Computed values

[r²SCAN] Au2La6C (space group P2_1/c, no. 14): 2p-projected electron count per C site in the occupied bands = 3.0, mean energy of the filled carbon 2p states measured from the Fermi level = -2.08 eV
[r²SCAN] AgPtSc2 (space group Fm-3m, no. 225): 3d-projected electron count per Sc site in the occupied bands = 1.8, mean energy of the filled scandium 3d states measured from the Fermi level = -2.38 eV, 5d-projected electron count per Pt site in the occupied bands = 9.0, mean energy of the filled platinum 5d states measured from the Fermi level = -3.68 eV, 4d-projected electron count per Ag site in the occupied bands = 9.7, mean energy of the filled silver 4d states measured from the Fermi level = -5.64 eV
[r²SCAN] Cu2LaAsN (space group Cmcm, no. 63): 4s-projected electron count per As site in the occupied bands = 1.6, mean energy of the filled arsenic 4s states measured from the Fermi level = -11.59 eV, 4p-projected electron count per As site in the occupied bands = 4.0, mean energy of the filled arsenic 4p states measured from the Fermi level = -3.67 eV, 2p-projected electron count per N site in the occupied bands = 4.2, mean energy of the filled nitrogen 2p states measured from the Fermi level = -2.67 eV
[r²SCAN+U] SrCo2(HAsO4)(AsO4)(OH)·H2O (space group P2_1/c, no. 14): 3d-projected electron count per Co site in the occupied bands = 7.2, occupied Co 3d band center relative to the valence band maximum = -2.25 eV, 1s-projected electron count per H site in the occupied bands = 0.3, occupied H 1s band center relative to the valence band maximum = -7.43 eV, 4s-projected electron count per As site in the occupied bands = 0.5, occupied As 4s band center relative to the valence band maximum = -9.30 eV
[r²SCAN] Ga2Cu2HfY (space group P-6m2, no. 187): 4d-projected electron count per Y site in the occupied bands = 2.0, mean energy of the filled yttrium 4d states measured from the Fermi level = -2.09 eV, 5d-projected electron count per Hf site in the occupied bands = 3.2, mean energy of the filled hafnium 5d states measured from the Fermi level = -2.44 eV, 3d-projected electron count per Cu site in the occupied bands = 9.6, mean energy of the filled copper 3d states measured from the Fermi level = -3.47 eV
[r²SCAN] CdKRb2F6 (space group P2_1/c, no. 14): 4p-projected electron count per Rb site in the occupied bands = 6.0, mean energy of the filled rubidium 4p states measured from the Fermi level = -7.65 eV, 3p-projected electron count per K site in the occupied bands = 6.0, mean energy of the filled potassium 3p states measured from the Fermi level = -9.96 eV, 4d-projected electron count per Cd site in the occupied bands = 9.7, mean energy of the filled cadmium 4d states measured from the Fermi level = -5.70 eV
[r²SCAN] Al2Ni3 (space group P4/mmm, no. 123): 3d-projected electron count per Ni site in the occupied bands = 8.9, mean energy of the filled nickel 3d states measured from the Fermi level = -2.18 eV, 3p-projected electron count per Al site in the occupied bands = 2.4, mean energy of the filled aluminum 3p states measured from the Fermi level = -4.53 eV
[r²SCAN] GaPtNiHf (space group F-43m, no. 216): 4s-projected electron count per Ga site in the occupied bands = 1.2, mean energy of the filled gallium 4s states measured from the Fermi level = -7.68 eV, 4p-projected electron count per Ga site in the occupied bands = 2.6, mean energy of the filled gallium 4p states measured from the Fermi level = -4.00 eV
[r²SCAN+rVV10] hexagonal Bi2Ge2Te5: 5s-projected electron count per Te site in the occupied bands = 1.8, occupied Te 5s band center relative to the valence band maximum = -11.02 eV, 5p-projected electron count per Te site in the occupied bands = 4.3, occupied Te 5p band center relative to the valence band maximum = -2.54 eV
[r²SCAN] Y6CoIn2 (space group Fm-3m): 4d-projected electron count per Y site in the occupied bands = 2.0, mean energy of the filled yttrium 4d states measured from the Fermi level = -1.40 eV, 3d-projected electron count per Co site in the occupied bands = 8.0, mean energy of the filled cobalt 3d states measured from the Fermi level = -2.17 eV, 5s-projected electron count per In site in the occupied bands = 1.2, mean energy of the filled indium 5s states measured from the Fermi level = -5.30 eV
[r²SCAN] Ag2Mg3As3O12 (space group C2/c, no. 15): 2p-projected electron count per O site in the occupied bands = 5.1, occupied O 2p band center relative to the valence band maximum = -3.36 eV
[r²SCAN] Sr2Ir4GaSi3 (space group P-4m2): 5d-projected electron count per Ir site in the occupied bands = 8.2, mean energy of the filled iridium 5d states measured from the Fermi level = -3.20 eV, 4s-projected electron count per Ga site in the occupied bands = 1.2, mean energy of the filled gallium 4s states measured from the Fermi level = -7.10 eV, 4p-projected electron count per Ga site in the occupied bands = 2.1, mean energy of the filled gallium 4p states measured from the Fermi level = -4.00 eV
[r²SCAN] Zr2PtAl2 (space group P4/mbm): 4d-projected electron count per Zr site in the occupied bands = 3.1, mean energy of the filled zirconium 4d states measured from the Fermi level = -1.77 eV, 5d-projected electron count per Pt site in the occupied bands = 8.9, mean energy of the filled platinum 5d states measured from the Fermi level = -3.68 eV, 3p-projected electron count per Al site in the occupied bands = 2.3, mean energy of the filled aluminum 3p states measured from the Fermi level = -2.75 eV
[r²SCAN] MgEuH4 (space group Cmc2_1, no. 36): 5d-projected electron count per Eu site in the occupied bands = 1.6, occupied Eu 5d band center relative to the valence band maximum = -4.70 eV, 4f-projected electron count per Eu site in the occupied bands = 6.9, occupied Eu 4f band center relative to the valence band maximum = -0.32 eV, 1s-projected electron count per H site in the occupied bands = 1.4, occupied H 1s band center relative to the valence band maximum = -4.85 eV
[r²SCAN] GaZn4Cu (space group I4/mcm, no. 140): 3d-projected electron count per Cu site in the occupied bands = 9.8, mean energy of the filled copper 3d states measured from the Fermi level = -3.97 eV, 3d-projected electron count per Zn site in the occupied bands = 10, mean energy of the filled zinc 3d states measured from the Fermi level = -7.69 eV, 4s-projected electron count per Ga site in the occupied bands = 1.5, mean energy of the filled gallium 4s states measured from the Fermi level = -7.14 eV
[r²SCAN+rVV10] FeLaB (space group P4/nmm, no. 129): 5d-projected electron count per La site in the occupied bands = 2.2, mean energy of the filled lanthanum 5d states measured from the Fermi level = -1.85 eV, 4f-projected electron count per La site in the occupied bands = 0.2, mean energy of the filled lanthanum 4f states measured from the Fermi level = -1.50 eV, 3d-projected electron count per Fe site in the occupied bands = 6.7, mean energy of the filled iron 3d states measured from the Fermi level = -2.69 eV